Simulation summary

gaseous Mo(PF3)5 (name: pentakis(trifluorophosphine)molybdenum) was studied in G0W0@ωB97X-D3(BJ)//ωB97X-D3(BJ) (remark: not checked against measurements), where its binding energy of occupied level 7 (counted from the highest, with levels of like energy grouped) equals 15.8 eV, its binding energy of occupied level 8 (counted from the highest, with levels of like energy grouped) equals 16.0 eV, its binding energy of occupied level 9 (counted from the highest, with levels of like energy grouped) equals 16.5 eV, its binding energy of occupied level 10 (counted from the highest, with levels of like energy grouped) equals 16.8 eV, its binding energy of occupied level 11 (counted from the highest, with levels of like energy grouped) equals 17.4 eV and its binding energy of occupied level 12 (counted from the highest, with levels of like energy grouped) equals 17.7 eV.
Within G0W0@ωB97X-D3(BJ)//ωB97X-D3(BJ), gaseous LaCl3 (name: lanthanum trichloride) (remark: not checked against measurements) is found to have a binding energy of occupied level 7 (counted from the highest, with levels of like energy grouped) of 27.7 eV.
Within G0W0@ωB97X-D3(BJ)//ωB97X-D3(BJ), gaseous Hf(NEtMe)2 (name: bis(ethylmethylamido)hafnium) (remark: not checked against measurements) is found to have a binding energy of occupied level 7 (counted from the highest, with levels of like energy grouped) of 12.6 eV, a binding energy of occupied level 8 (counted from the highest, with levels of like energy grouped) of 13.0 eV, a binding energy of occupied level 9 (counted from the highest, with levels of like energy grouped) of 13.9 eV, a binding energy of occupied level 10 (counted from the highest, with levels of like energy grouped) of 13.9 eV, a binding energy of occupied level 11 (counted from the highest, with levels of like energy grouped) of 14.8 eV and a binding energy of occupied level 12 (counted from the highest, with levels of like energy grouped) of 15.6 eV.
gaseous Rh(EtCp)(cod) (name: (1,5-cyclooctadiene)(ethylcyclopentadienyl)rhodium) was studied in G0W0@ωB97X-D3(BJ)//ωB97X-D3(BJ) (remark: not checked against measurements), where its binding energy of occupied level 7 (counted from the highest, with levels of like energy grouped) equals 9.7 eV, its binding energy of occupied level 8 (counted from the highest, with levels of like energy grouped) equals 9.9 eV, its binding energy of occupied level 9 (counted from the highest, with levels of like energy grouped) equals 11.1 eV, its binding energy of occupied level 10 (counted from the highest, with levels of like energy grouped) equals 12.1 eV, its binding energy of occupied level 11 (counted from the highest, with levels of like energy grouped) equals 12.5 eV and its binding energy of occupied level 12 (counted from the highest, with levels of like energy grouped) equals 13.0 eV.
gaseous NbF4(OtBu) (name: (tert-butoxo)tetrafluoroniobium) was studied in G0W0@ωB97X-D3(BJ)//ωB97X-D3(BJ) (remark: not checked against measurements), where its binding energy of occupied level 7 (counted from the highest, with levels of like energy grouped) equals 14.5 eV, its binding energy of occupied level 8 (counted from the highest, with levels of like energy grouped) equals 14.6 eV, its binding energy of occupied level 9 (counted from the highest, with levels of like energy grouped) equals 14.9 eV, its binding energy of occupied level 10 (counted from the highest, with levels of like energy grouped) equals 15.0 eV, its binding energy of occupied level 11 (counted from the highest, with levels of like energy grouped) equals 15.0 eV and its binding energy of occupied level 12 (counted from the highest, with levels of like energy grouped) equals 15.3 eV.
Within G0W0@ωB97X-D3(BJ)//ωB97X-D3(BJ), gaseous Sn(NH2) (name: amidotin) (remark: not checked against measurements) is found to have a binding energy of occupied level 7 (counted from the highest, with levels of like energy grouped) of 16.2 eV and a binding energy of occupied level 8 (counted from the highest, with levels of like energy grouped) of 25.9 eV.
gaseous BH(OEt) (name: ethoxohydridoboron) was studied in G0W0@ωB97X-D3(BJ)//ωB97X-D3(BJ) (remark: not checked against measurements), where its binding energy of occupied level 7 (counted from the highest, with levels of like energy grouped) equals 14.3 eV, its binding energy of occupied level 8 (counted from the highest, with levels of like energy grouped) equals 14.5 eV, its binding energy of occupied level 9 (counted from the highest, with levels of like energy grouped) equals 14.8 eV, its binding energy of occupied level 10 (counted from the highest, with levels of like energy grouped) equals 15.5 eV, its binding energy of occupied level 11 (counted from the highest, with levels of like energy grouped) equals 16.9 eV and its binding energy of occupied level 12 (counted from the highest, with levels of like energy grouped) equals 18.3 eV.
Within G0W0@ωB97X-D3(BJ)//ωB97X-D3(BJ), gaseous Zr(MeCp)Me (name: methyl(methylcyclopentadienyl)zirconium) (remark: not checked against measurements) is found to have a binding energy of occupied level 7 (counted from the highest, with levels of like energy grouped) of 12.7 eV, a binding energy of occupied level 8 (counted from the highest, with levels of like energy grouped) of 12.9 eV, a binding energy of occupied level 9 (counted from the highest, with levels of like energy grouped) of 13.0 eV, a binding energy of occupied level 10 (counted from the highest, with levels of like energy grouped) of 13.7 eV, a binding energy of occupied level 11 (counted from the highest, with levels of like energy grouped) of 14.8 eV and a binding energy of occupied level 12 (counted from the highest, with levels of like energy grouped) of 14.8 eV.
Within G0W0@ωB97X-D3(BJ)//ωB97X-D3(BJ), gaseous FeCp(CO) (name: carbonyl(cyclopentadienyl)iron) (remark: not checked against measurements) is found to have a binding energy of occupied level 7 (counted from the highest, with levels of like energy grouped) of 9.3 eV, a binding energy of occupied level 8 (counted from the highest, with levels of like energy grouped) of 9.5 eV, a binding energy of occupied level 9 (counted from the highest, with levels of like energy grouped) of 9.8 eV, a binding energy of occupied level 10 (counted from the highest, with levels of like energy grouped) of 10.5 eV, a binding energy of occupied level 11 (counted from the highest, with levels of like energy grouped) of 10.7 eV and a binding energy of occupied level 12 (counted from the highest, with levels of like energy grouped) of 13.0 eV.
gaseous MnCp(CO)(PF3) (name: carbonyl(cyclopentadienyl)(trifluorophosphine)manganese) was studied in G0W0@ωB97X-D3(BJ)//ωB97X-D3(BJ) (remark: not checked against measurements; a ground state's spin is unsure), where its binding energy of occupied level 7 (counted from the highest, with levels of like energy grouped) equals 9.2 eV, its binding energy of occupied level 8 (counted from the highest, with levels of like energy grouped) equals 9.5 eV, its binding energy of occupied level 9 (counted from the highest, with levels of like energy grouped) equals 10.0 eV, its binding energy of occupied level 10 (counted from the highest, with levels of like energy grouped) equals 12.3 eV, its binding energy of occupied level 11 (counted from the highest, with levels of like energy grouped) equals 13.5 eV and its binding energy of occupied level 12 (counted from the highest, with levels of like energy grouped) equals 14.1 eV.
Within G0W0@ωB97X-D3(BJ)//ωB97X-D3(BJ), gaseous MoCl4(NEt2) (name: tetrachloro(diethylamido)molybdenum) (remark: not checked against measurements) is found to have a binding energy of occupied level 7 (counted from the highest, with levels of like energy grouped) of 10.9 eV, a binding energy of occupied level 8 (counted from the highest, with levels of like energy grouped) of 11.7 eV, a binding energy of occupied level 9 (counted from the highest, with levels of like energy grouped) of 11.9 eV, a binding energy of occupied level 10 (counted from the highest, with levels of like energy grouped) of 12.8 eV, a binding energy of occupied level 11 (counted from the highest, with levels of like energy grouped) of 13.0 eV and a binding energy of occupied level 12 (counted from the highest, with levels of like energy grouped) of 13.0 eV.
gaseous GaH2(NH3) (name: amminedihydridogallium) was studied in G0W0@ωB97X-D3(BJ)//ωB97X-D3(BJ) (remark: not checked against measurements), where its binding energy of occupied level 7 (counted from the highest, with levels of like energy grouped) equals 15.3 eV, its binding energy of occupied level 8 (counted from the highest, with levels of like energy grouped) equals 18.4 eV, its binding energy of occupied level 9 (counted from the highest, with levels of like energy grouped) equals 25.0 eV and its binding energy of occupied level 10 (counted from the highest, with levels of like energy grouped) equals 29.5 eV.
gaseous HfF4(C2H4) (name: (ethylene)tetrafluorohafnium) was studied in G0W0@ωB97X-D3(BJ)//ωB97X-D3(BJ) (remark: not checked against measurements), where its binding energy of occupied level 7 (counted from the highest, with levels of like energy grouped) equals 16.0 eV, its binding energy of occupied level 8 (counted from the highest, with levels of like energy grouped) equals 16.2 eV, its binding energy of occupied level 9 (counted from the highest, with levels of like energy grouped) equals 17.6 eV, its binding energy of occupied level 10 (counted from the highest, with levels of like energy grouped) equals 20.8 eV, its binding energy of occupied level 11 (counted from the highest, with levels of like energy grouped) equals 25.9 eV and its binding energy of occupied level 12 (counted from the highest, with levels of like energy grouped) equals 35.9 eV.
Within G0W0@ωB97X-D3(BJ)//ωB97X-D3(BJ), gaseous AsH2(NiPr2) (name: (diisopropylamino)arsine) is found to have a binding energy of occupied level 7 (counted from the highest, with levels of like energy grouped) of 13.3 eV, a binding energy of occupied level 8 (counted from the highest, with levels of like energy grouped) of 13.7 eV, a binding energy of occupied level 9 (counted from the highest, with levels of like energy grouped) of 14.1 eV, a binding energy of occupied level 10 (counted from the highest, with levels of like energy grouped) of 14.5 eV, a binding energy of occupied level 11 (counted from the highest, with levels of like energy grouped) of 14.9 eV and a binding energy of occupied level 12 (counted from the highest, with levels of like energy grouped) of 15.5 eV.
gaseous Ni(CO)2(SMe2) (name: dicarbonyl(dimethyl sulfide)nickel) was studied in G0W0@ωB97X-D3(BJ)//ωB97X-D3(BJ) (remark: not checked against measurements), where its binding energy of occupied level 7 (counted from the highest, with levels of like energy grouped) equals 12.5 eV, its binding energy of occupied level 8 (counted from the highest, with levels of like energy grouped) equals 13.5 eV, its binding energy of occupied level 9 (counted from the highest, with levels of like energy grouped) equals 14.2 eV, its binding energy of occupied level 10 (counted from the highest, with levels of like energy grouped) equals 14.9 eV, its binding energy of occupied level 11 (counted from the highest, with levels of like energy grouped) equals 15.1 eV and its binding energy of occupied level 12 (counted from the highest, with levels of like energy grouped) equals 15.2 eV.
gaseous MoO2(OiPr) (name: isopropoxodioxomolybdenum) was studied in G0W0@ωB97X-D3(BJ)//ωB97X-D3(BJ) (remark: not checked against measurements), where its binding energy of occupied level 7 (counted from the highest, with levels of like energy grouped) equals 13.3 eV, its binding energy of occupied level 8 (counted from the highest, with levels of like energy grouped) equals 13.4 eV, its binding energy of occupied level 9 (counted from the highest, with levels of like energy grouped) equals 13.6 eV, its binding energy of occupied level 10 (counted from the highest, with levels of like energy grouped) equals 14.2 eV, its binding energy of occupied level 11 (counted from the highest, with levels of like energy grouped) equals 14.2 eV and its binding energy of occupied level 12 (counted from the highest, with levels of like energy grouped) equals 14.5 eV.